Calculated properties

compound, system, theory, remark, result
Mo(110) + (2×1)-O(3-fold hollow) at θ = 1/2, "reaction MoO2Cl2 → MoO2Cl* + Cl* at a full inhibitor layer of (dimethylamino)trimethylsilane (bound by SiMe3(NMe2) → SiC3H9* + C2H6N*; 1.1 per nm²), less one molecule per cell,, cell footprint 1.82 nm²", r2SCAN+rVV10, not checked against measurements; an unconfirmed saddle, "transition-state energy relative to the separated reactants -2.27 eV; barrier height measured from the adsorbed state 0.32 eV; shift of the transition-state energy by the inhibitor, inhibited less uninhibited surface, each at its best site -0.15 eV"
a-SiO2 (4.1 OH/nm²), "bis(N,N'-diisopropylacetamidinato)cobalt adsorbed on a full inhibitor layer of (dimethylamino)trimethylsilane (bound by SiMe3(NMe2) + H* → SiC3H9* + C2H7N; 2.8 per nm²), cell footprint 1.45 nm²", optB88-vdW//r2SCAN+rVV10, not checked against measurements; one patch of a glass that a learned potential made; the slab has a lower form, "adsorption energy for molecular (undissociated) adsorption, negative if favourable -1.17 eV"
clean (100) surface of TiN, "reaction GaCl3 → GaCl2* + Cl* at a full inhibitor layer of butanethiol (bound by BuSH → C4H9S* + ½ H2; 5.6 per nm²), 1.78 nm² supercell, gas pressure 10 Pa", transition-state theory on rev-vdW-DF2//r2SCAN+rVV10, "not checked against measurements; from a constrained structure, not a true saddle; other bonds change too; the inhibitors move aside, over an unknown barrier; the product can fall back, so it assumes a further step that takes 1 s; the reference layer relaxed to a lower form; the top may be a constrained point on the way into the layer; with estimated vibrations", "log10 of the net rate per site in s⁻¹ at 150 °C, ignoring competing reactions -22.6; log10 of the net rate per site in s⁻¹ at 250 °C, ignoring competing reactions -20.7; log10 of the net rate per site in s⁻¹ at 350 °C, ignoring competing reactions -19.4"
"amorphous Si3N4 with 4.3 NH2 and 4.3 NH per nm², carrying the product of N-H* + CoCp2 → N-Co(C5H5)* + CpH", "reaction Co(C5H5)* + H2 → CoH(C5H5)* + H* (with that H on an atom that held the fragment), 1.16 nm² cell", ωB97M-V//r2SCAN+rVV10, not checked against measurements; a bond of the adsorbed molecule is much longer than in the gas; includes a rearrangement of the surface; its edge-sharing tetrahedra may be unusually reactive; one patch of a glass that a learned potential made; the precursor's own reaction is doubtful; the reference surface relaxed to a lower form; the slab has a lower form, barrier height measured from the adsorbed state 0.73 eV
a-HfO2 (6.7 OH/nm²), "reaction C2H6ClOSi* + H* → C2H7ClOSi at a full inhibitor layer of dichlorodimethylsilane (bound by SiMe2Cl2 + H* → SiC2H6Cl* + HCl; 3.3 per nm²), cell footprint 1.19 nm²", transition-state theory on optB88-vdW//r2SCAN+rVV10, r2SCAN+rVV10 missed its lab check on layers' densities and losses; one patch of a glass that a learned potential made, "E_a,des of the gaseous product at 250 °C (Arrhenius) 0.95 eV; log10 of the first-order rate constant for desorption of the gaseous product in s⁻¹ at 250 °C 9.1"
"native oxide of molybdenum, modeled as amorphous MoO3 with 4.1 OH per nm²", "HfCl4 adsorbed on a full inhibitor layer of bis(dimethylamino)dimethylsilane (bound by SiMe2(NMe2)2 + H* → SiC4H12N* + C2H7N; 2.0 per nm²), 1.46 nm² supercell, gas pressure 10 Pa", transition-state theory on r2SCAN+rVV10, not checked against measurements; one patch of a glass that a learned potential made; with estimated vibrations, "log10 of the equilibrium fractional coverage of the molecular (non-dissociated) precursor state at 250 °C, ignoring its reactions -2.7"
Cu(111) (clean surface), "reaction Ru(dmpd)2 → Ru(dmpd)* + dmpd* (Ru(dmpd)2 = bis(2,4-dimethylpentadienyl)ruthenium) at a full inhibitor layer of butanethiol (bound by BuSH → C4H9S* + ½ H2; 6.1 per nm²), cell footprint 1.48 nm²", optB88-vdW//r2SCAN+rVV10, "not checked against measurements; a surface atom is drawn up, over an unknown barrier; from a constrained structure, not a true saddle", "transition-state energy relative to the separated reactants 3.41 eV; barrier height measured from the adsorbed state 4.02 eV; shift of the transition-state energy by the inhibitor, inhibited less uninhibited surface, each at its best site 2.65 eV"
"amorphous TiO2 with 4.1 OH per nm², carrying the product of O-H* + MoO2(acac)2 → O-MoO2(acac)* + Hacac", "reaction MoO2(acac)* + H2 → (MoO2(acac)·H2)* (with its H-H bond parted), 1.46 nm² cell, gas at 10 Pa", transition-state theory on r2SCAN+rVV10, not checked against measurements; one patch of a glass that a learned potential made; the precursor's own reaction is doubtful; with estimated vibrations, "log₁₀ of the Arrhenius prefactor for the surface reaction starting from the adsorbed state, in s⁻¹, at 250 °C 11.8; log k (base 10, k in s⁻¹) for the surface reaction from the adsorbed state at 250 °C -7.3"
bare Ru(0001), "HfCl4 adsorbed on a full inhibitor layer of (dimethylamino)dimethyl(octyl)silane (bound by SiMe2(nOct)(NMe2) → SiC12H28N* + ½ H2; 1.9 per nm²), less one molecule per cell,, 1.57 nm² cell, gas at 10 Pa", transition-state theory on rev-vdW-DF2//r2SCAN+rVV10, not checked against measurements; it binds more strongly between the inhibitors; the reference layer relaxed to a lower form; with estimated vibrations, "log10 of the equilibrium fractional coverage of the molecular (non-dissociated) precursor state at 250 °C, ignoring its reactions -9.5"
"wurtzite-structure (B4) CoO(0001) with 5.7 bridging OH per nm², standing in for the native oxide of cobalt", "bis(ethylcyclopentadienyl)ruthenium adsorbed on a full inhibitor layer of 3-hexyne (bound by hexyne + H* → C6H11*; 2.8 per nm²), less one molecule per cell,, cell footprint 1.40 nm²", r2SCAN+rVV10, not checked against measurements, "adsorption energy for molecular (undissociated) adsorption, negative if favourable -0.93 eV"
"native oxide of tungsten, modeled as amorphous WO3 with 4.1 OH per nm²", "reaction C2H5O* + H2O → EtOH + OH* at a full inhibitor layer of ethanol (bound by EtOH + OH* → C2H5O* + H2O; 3.4 per nm²), cell footprint 1.46 nm²", ωB97M-V//r2SCAN+rVV10, r2SCAN+rVV10 missed its lab check on layers' densities and losses; one patch of a glass that a learned potential made, "energy change of reaction from isolated reactants to adsorbed products 0.28 eV; ΔE_rxn (separated reactants → separated products) 0.34 eV; ΔE_r for non-interacting reactants going to non-interacting products, with the surface annealed 0.20 eV; ΔE_des (gaseous product) 0.05 eV"
"bare Si0.5Ge0.5(100), with buckled dimers (p(2×2))", "reaction Si3H8 → SiH(SiH3)2* + H*, 1.22 nm² cell, gas at 10 Pa", transition-state theory on optB88-vdW//r2SCAN+rVV10, r2SCAN+rVV10 missed its lab check on sticking probabilities; a lower path may exist; one random arrangement of the alloy, "Arrhenius activation energy E_a with the adsorbed state as initial state, T = 250 °C 0.40 eV; log k (base 10, k in s⁻¹) for the surface reaction from the adsorbed state at 250 °C 7.8; log k_b (base 10, backward reaction, s⁻¹) at 250 °C -4.3; log10 of the reactive sticking coefficient at 250 °C -1.9"